Q: What does r²SCAN+rVV10 give for a neutral Ga-on-Cr antisite in Cr2FeGaN [P4/mmm] (30-atom cell) (remark: doubtful: the cells may differ in a second way, such as a distortion that only some of them made, so their differences needn't come from the stated change)?
A: The density of states within about 0.4 eV of the Fermi level is 0.675 states/eV per atom and the spin polarisation near the Fermi level is 12.35 %.

Task: estimate the r2SCAN result for Ti substituting for V (14-fold site) in V3Cr [P4/mmm] (1 in 24).
Answer: density of states within about 0.4 eV of the Fermi level 1.369 states/eV per atom

Q: What does PBEsol give for the monoclinic Au4Ag7Sb(110) surface [C2/m, no. 12] (d_slab = 11.2 Å)?
A: The computed band gap is 0.00 eV.

Task: estimate the r²SCAN+SOC result for the (100) surface of MgCd2S2Se [Imm2] (10.4 Å film).
Answer: computed smallest direct gap 2.333 eV

Q: What does PBEsol give for the monoclinic RuCo2Ni3Al6(100) surface [P2/m, no. 10] (d_slab = 6.0 Å)?
A: The density of states within about 0.2 eV of the Fermi level is 0.707 states/eV per atom and the largest spin moment on one atom is 0.000 μB.

Q: What does r2SCAN give for an antimony-for-selenium substitution (site 1 of 5) in a sheet of Hf3TiS3Se5 (1 in every 15 substituted) (remark: doubtful)?
A: The work function is 5.68 eV.

Q: What does PBEsol give for tetragonal NiCuAl [I4mm, no. 107]?
A: The volume is 11.7 Å³/atom.

Task: estimate the MGGAC result for a (100)-oriented film of SrMgAg (thickness ≈ 8 Å, indices referred to the ordered cell).
Answer: work function 3.40 eV